Calculated properties

Formula & System & Functional & Remark & Isotropic ¹³C hyperfine coupling constant [MHz] & Dipolar ¹³C hyperfine coupling constant T (A∥ = a$_{iso}$ + 2T) [MHz] & ∫(ρ↑ − ρ↓) dV over the atom's Voronoi cell [electrons] & Integrated s spin density inside the atomic PAW sphere [electrons] & Integrated p spin density inside the atomic PAW sphere [electrons] \\
\hline
4H-SiC & aluminum substitutional on silicon next to a hydrogen interstitial defect, 4H polytype, charge -1, spin 1/2, on the quasi-cubic site of Si, about Cs symmetry, nucleus: C with 4 Si at 1.88 to 1.91 Å, 2.3 Å from the atom with the most spin & DFT-HSE06 & this charge is never the stable one & 17.5 & 3.84 & 0.034 & 0.003 & 0.017 \\